Simulation summary

- substitutional Mn on Co sites at the Σ11 (113)[1-10] symmetric tilt grain boundary of fluorite-type CoSi<sub>2</sub>, one solute atom per 0.94 nm²: r²SCAN (remark: not checked against measurements; the solute relaxes over 1 Å off that site) impurity segregation energy at the most favourable site with respect to a substitutional lattice site in bulk CoSi<sub>2</sub> (negative = exothermic) -1.11 eV